Calculated properties

| Formula | Symmetry | lab value | Functional | Calculated least direct gap [eV] |
|---|---|---|---|---|
| GeO2 | P2/m | GeO2 (rutile, P42/mnm): band gap 4.68 eV | hybrid DFT (HSE06) | 3.84 |
| CoMnF6 | R-3 | - | r2SCAN+U | 2.66 |
| BaZrTeSe2 | Pnma | - | hybrid DFT (HSE06) | 0.56 |
| ilmenite CdSnO3 | - | band gap 3.07 eV (ilmenite) | r2SCAN+U | 1.90 |
| CaSnP2Se6 | P21 | - | hybrid DFT (HSE06) | 2.50 |
| Rb2NiAs2 | Cmcm | - | hybrid DFT (HSE06) | 2.00 |
| Ba2ZnH6 | Fm-3m | - | hybrid DFT (HSE06) | 2.77 |
| K4Hg2I3Br5 | P1 | - | hybrid DFT (HSE06) | 3.23 |